First-principles data

According to r2SCAN+rVV10, the reaction Hf(NMe2)2* + 2 F* → HfF2(NMe2)2(g) at the added Hf atom (originally bonded to 6 F) on HfF₄(100) with one added HfF₄ unit (1.52 nm² cell) (remark: not checked against measurements) has an energy cost of releasing the etch product from the surface into the gas phase of 2.49 eV.